Within DFT (r2SCAN), cubic NaLiH3 in Pm-3m, No. 221 is found to have a density of 1.15 g/cc, an energy relative to the most stable decomposition products of 415 meV/atom, an E_coh of 1.82 eV atom⁻¹ and a D(EF) of 0.19 per eV per atom.
orthorhombic LuBO3 in P2_12_12_1, No. 19 was studied in DFT (PBE), where its density equals 7.67 g/cc, its energy relative to the most stable decomposition products equals 98 meV/atom and its E_coh equals 6.92 eV atom⁻¹. In experiments on LuBO3 (phase not stated), the density is 6.9 g/cm³.
Within DFT (PBE), Y2MgFeO6 in P21/c is found to have a density of 5.34 g/cc, an energy relative to the most stable decomposition products of 9 meV/atom, an E_coh of 6.05 eV atom⁻¹ and a D(EF) of 0.26 per eV per atom.
cubic K2LiCrF6 in Fm-3m, No. 225 was studied in r2SCAN+U, where its density equals 3.33 g/cc and its energy relative to the most stable decomposition products equals -51 meV/atom.
epsilon-Bi2O3 was studied in DFT (r2SCAN), where its density equals 8.51 g/cc, its energy relative to the most stable decomposition products equals -48 meV/atom and its E_coh equals 3.90 eV atom⁻¹. In the lab, Bi2O3 (P21/c) shows a cohesive energy of 1735.6 kJ/mol, or 3.5977 eV per atom (298 K, enthalpy of atomisation at 298.15 K). In the lab, Bi2O3 (bismite, P21/c) shows a density of 9 g/cm³.
Within r2SCAN+U+rVV10, Ba2CoO3I in P4/nmm is found to have a density of 5.99 g/cc.
orthorhombic CaMnO3 in Pnma, No. 62 was studied in r2SCAN+U, where its density equals 4.61 g/cc and its energy relative to the most stable decomposition products equals 12 meV/atom.
Within DFT (r2SCAN), orthorhombic Be2OF2 in Cmc2_1, No. 36 is found to have a density of 2.72 g/cc, an energy relative to the most stable decomposition products of 47 meV/atom and an E_coh of 5.69 eV atom⁻¹.
rhombohedral NiFe2SiO6 in R3, No. 146 was studied in r2SCAN+U, where its density equals 5.22 g/cc and its energy relative to the most stable decomposition products equals 117 meV/atom.
orthorhombic RbCr(CO3)(OH)2 in Cmcm, No. 63 was studied in r2SCAN+U, where its density equals 3.30 g/cc and its energy relative to the most stable decomposition products equals -17 meV/atom.
monoclinic Rb2Co2O5 in C2/m, No. 12 was studied in r2SCAN+rVV10, where its density equals 4.48 g/cc, its energy relative to the most stable decomposition products equals 127 meV/atom and its E_coh equals 4.21 eV atom⁻¹.
trigonal Tm2YbCO2 in P-3m1, No. 164 was studied in DFT (r2SCAN), where its density equals 10.86 g/cc, its energy relative to the most stable decomposition products equals 4 meV/atom and its D(EF) equals 0.46 per eV per atom.
orthorhombic UFe2SiC in Cmcm, No. 63 was studied in DFT (r2SCAN), where its density equals 9.50 g/cc, its energy relative to the most stable decomposition products equals -16 meV/atom, its E_coh equals 5.72 eV atom⁻¹ and its D(EF) equals 0.66 per eV per atom.
rhombohedral Ba3SnS4 in R3m, No. 160 was studied in r2SCAN+rVV10, where its density equals 4.36 g/cc, its energy relative to the most stable decomposition products equals 7 meV/atom and its E_coh equals 4.79 eV atom⁻¹.
triclinic CuMg3Ni3O8 in P-1, No. 2 was studied in DFT (r2SCAN), where its density equals 5.10 g/cc, its E_coh equals 4.86 eV atom⁻¹ and its D(EF) equals 0.07 per eV per atom.
Within DFT (r2SCAN), trigonal Ag3ZrF10 in P-3m1, No. 164 is found to have a density of 4.85 g/cc, an energy relative to the most stable decomposition products of 160 meV/atom and an E_coh of 3.79 eV atom⁻¹.
A-site-ordered perovskite LuCu3Fe4O12 was studied in r2SCAN+U, where its density equals 6.53 g/cc and its energy relative to the most stable decomposition products equals 43 meV/atom.
Within r2SCAN+rVV10, rhombohedral PbBi6Te10 in R-3m, No. 166 is found to have a density of 7.66 g/cc, an energy relative to the most stable decomposition products of -1 meV/atom and an E_coh of 2.85 eV atom⁻¹.
Within DFT (PBE), tetragonal MnNi8Sb in P4/m, No. 83 is found to have a density of 9.02 g/cc, an energy relative to the most stable decomposition products of 36 meV/atom, an E_coh of 4.52 eV atom⁻¹ and a D(EF) of 1.27 per eV per atom.
Li3FeNbO5 in P-1 was studied in r2SCAN+U, where its density equals 4.35 g/cc and its energy relative to the most stable decomposition products equals 41 meV/atom.
Within r2SCAN+U+rVV10, rhombohedral LiCd13Ti6Cl38 in R-3, No. 148 is found to have a density of 3.69 g/cc, an energy relative to the most stable decomposition products of 38 meV/atom and a D(EF) of 0.10 per eV per atom.
Within r2SCAN+U, orthorhombic VF5 in C222_1, No. 20 is found to have a density of 3.02 g/cc.
Within r2SCAN+rVV10, hexagonal TlNiCl3 in P6_3/mmc, No. 194 is found to have a density of 5.46 g/cc, an energy relative to the most stable decomposition products of 11 meV/atom and an E_coh of 3.41 eV atom⁻¹.
Within r2SCAN+rVV10, NbCl2F2 in Immm is found to have a density of 3.54 g/cc, an energy relative to the most stable decomposition products of -8 meV/atom and an E_coh of 4.70 eV atom⁻¹.